## TbSeI in Pmmn
HSE06 results
remark: 4f levels left out
calculated smallest direct band-gap energy Eg,dir: 3.00 eV
calculated Eg^SOC: 2.79 eV
calculated smallest direct gap including spin–orbit coupling (SOC): 2.79 eV

## Ag1 Na1 Se3 Zr1 in P21/m
HSE06 results
calculated smallest direct band-gap energy Eg,dir: 1.19 eV
calculated Eg^SOC: 1.09 eV

## BaYCo4O7 in Cmc21
HSE06 results
calculated smallest direct band-gap energy Eg,dir: 2.17 eV

## F8 Pb2 U1 in I4/mmm
HSE06 results
calculated smallest direct band-gap energy Eg,dir: 3.26 eV

## Mg4 Mn1 Se5 in I-4
HSE06 results
calculated smallest direct band-gap energy Eg,dir: 3.35 eV

## manganese(II) tetrafluoroborate (Mn(BF4)2) in C2/m
HSE06 results
calculated smallest direct band-gap energy Eg,dir: 7.59 eV

## Co1 O6 Sr3 Y1 in R-3c
HSE06 results
calculated smallest direct band-gap energy Eg,dir: 4.38 eV
calculated Eg^SOC: 4.32 eV

## Co1 Cs2 I4 in Pnma
HSE06 results
calculated smallest direct band-gap energy Eg,dir: 3.46 eV
calculated Eg^SOC: 3.26 eV

## Br5 Li1 Pb1 Rb2 in Cmc21
r2SCAN+rVV10 results
calculated smallest direct band-gap energy Eg,dir: 3.40 eV
calculated Eg^SOC: 2.82 eV

## Sr2InNbO6 in P21/c
GW (G0W0@r2SCAN) results
calculated smallest direct band-gap energy Eg,dir: 5.88 eV
quasi-particle pole strength at the valence band top: 0.76
Z factor at the conduction band edge: 0.80
calculated Eg^SOC: 5.75 eV
calculated smallest direct gap including spin–orbit coupling (SOC): 5.87 eV

## As4 Eu3 Ga2 in C2/c
HSE06 results
calculated smallest direct band-gap energy Eg,dir: 0.64 eV

## I6 Mn1 Pa1 in C2/m
HSE06 results
calculated smallest direct band-gap energy Eg,dir: 2.95 eV